{"formula": "B1 SrTe(110) surface", "case": "11.9-Å-thick slab", "xc": "MACE-MPA-0+D3(BJ) (machine-learned potential)", "surface energy γ [J m-2]": 0.80}
{"formula": "rock-salt ZnO", "sg": "Fm-3m", "case": "(110) surface, 10.6 Å film", "xc": "PBEsol", "surface energy γ [J m-2]": 1.63}
{"formula": "Ta₃Ge₅Si(001) surface", "sg": "C2", "case": "13.5-Å-thick slab", "xc": "PBE", "surface energy γ [J m-2]": 1.68}
{"formula": "Pt2Mo-type VNi₂(001) surface", "sg": "Immm", "case": "11.4-Å-thick slab", "xc": "PW91", "remark": "doubtful: it includes the strain energy of another functional's geometry", "surface energy γ [J m-2]": 2.63}